Computed values

[r2SCAN+rVV10] initially bare ZrN(100), after adsorbing 19.1 F per nm², reaction F(g) → F(surface), 0.84 nm² cell (remark: not checked against measurements; a rebuilt layer, which a real surface needn't reach; the slab may be too thin): mean reaction energy (from zero up to this coverage) = -5.45 eV
[r2SCAN] Al7BN8 (Cm, monoclinic), K_B, ordered alloy (remark: this charge state isn't settled): distance from the K atom to its nearest neighbour, N (charge +4) = 2.41 Å, displacement of the K atom from the lattice site (charge +4) = 1.06 Å, distance from the K atom to its nearest neighbour, N (charge -1) = 2.35 Å, displacement of the K atom from the lattice site (charge -1) = 0.15 Å, distance from the K atom to its nearest neighbour, N (charge -2) = 2.43 Å, displacement of the K atom from the lattice site (charge -2) = 0.14 Å
[r2SCAN+rVV10//rev-vdW-DF2] decomposition of surface-bound CH3CH2OH to surface-bound CH3CH2O and H on Ru(0001) with 2.9 coadsorbed CH2CHCH2 per nm², lateral cell area: 1.02 nm² (remark: the same calculation in rev-vdW-DF2 missed its lab check on clean surfaces' barriers): activation barrier from the adsorbed reactant = 0.53 eV, reverse activation barrier from the separately adsorbed products = 1.39 eV
[r2SCAN] wurtzite gallium nitride, Al_Ga-Ge_Ga, defect charge of +1: Bader charge of N (one atom 3.3 Å from the defect's centre) = -1.61 e, Bader charge of Ga (mean over 2 atoms 3.5 Å from the defect's centre) = 1.62 e, Bader charge of Ga (one atom 4.0 Å from the defect's centre) = 1.62 e, Bader charge of Ga (mean over 2 atoms 4.6 Å from the defect's centre) = 1.62 e
[r2SCAN] amorphous Ga-Zn oxide (Ga:Zn = 1:5), Ga atom (with a share of the trapped electrons; neighbours O at 1.91, 1.94 and 1.95 Å; nearest metal Zn at 2.42 Å; 1.6 Å from the defect) at an O vacancy with one H 2.8 Å away (charge -1; as H on metal; the missing O was bonded to 1 Ga and 2 Zn; the metals nearest to the vacant site are Zn at 1.5 Å, Ga at 1.6 Å, Zn at 1.9 Å, Zn at 3.2 Å and Zn at 3.5 Å) (remark: such values missed their lab check; a learned potential made the glass; metals trap two of the electrons, and in HSE06 such forms are almost never as stable as charge +1): quadrupole coupling C_Q of ⁷¹Ga = 24.2 MHz, field-gradient asymmetry η = 0.76
[rev-vdW-DF2] (101) surface of α-cristobalite SiO2 with 4.9 Q³ silanols/nm², band of the Zr-N stretch of N bonded to two C and Zr (mixed with the skeletal bend at N bonded to two C and Zr; the lower in wavenumber of 2 such; one mode per cell) at the reacting site after the step O-SiMe3* + ZrCp(NMe2)3 → O-Zr(C5H5)(NMe2)2* + SiMe3(NMe2) (earlier: SiMe3(NMe2) binds at O-H and loses NMe2 as HNMe2), A_cell = 1.6 nm² (remark: the product may have lower forms): mean length of the stretching bonds = 2.145 Å
[ωB97M-V/SMD//B3LYP-D4 with 12 explicit outer waters] the aqueous equilibrium [RuO(OH)4] + C4H6O6 ⇌ [RuO2(C4H4O6)(H2O)] + 2 H2O, ligand, in any protonation state: L-tartrate (remark: not checked against measurements, and ωB97M-V/SMD's mean absolute error on binding constants is 2.5 log units; a structure keeps a stray imaginary mode): log10 of the equilibrium constant at 25 °C = 3.7, standard Gibbs energy of reaction at 25 °C = -20.8 kJ/mol
[RPBE//rev-vdW-DF2] surface reaction CH3C(CH2)CH2* → CH3C(CH)CH2* + H* over θ-CuAl2(101) (Al/Cu termination) (remark: the surface itself rearranges): activation barrier from the adsorbed reactant = 1.26 eV